| Crystal | Method | Remark | log10 of the forward rate constant in s⁻¹ at 200 °C | log10 of the forward rate constant in s⁻¹ at 300 °C | log10 of the forward rate constant in s⁻¹ at 400 °C | log10 kb (s⁻¹ per site, unit coverages) at 300 °C |
|---|---|---|---|---|---|---|
| surface dissociation step SiCl₂F* + * → SiClF* + Cl* on Co/Si-terminated CoSi₂(110) | harmonic transition-state theory on r2SCAN+rVV10//rev-vdW-DF2 | the same calculation in rev-vdW-DF2 missed its lab check on barriers | 11.2 | 11.4 | 11.6 | 11.1 |